When hexagonal NaCaTa2O4F in P-6c2, hexagonal is calculated with r²SCAN, the formation energy is -2.85 eV per atom.

We ran r²SCAN+rVV10 on orthorhombic Cd2BiSb (cadmium bismuth antimonide) in P212121, orthorhombic and found that its formation energy is -0.02 eV per atom.